Calculated properties

Task: estimate the HSE06 with spin–orbit coupling result for holes in the valence band of Ca2Bi2O2Se3 [C2/m].
Answer: (PF/τ)_max (300 K, abs(S) ≥ 100 μV/K) 3.6 ×10¹⁰ W/(m K² s) and (PF/τ)_max (600 K, abs(S) ≥ 100 μV/K) 22 ×10¹⁰ W/(m K² s)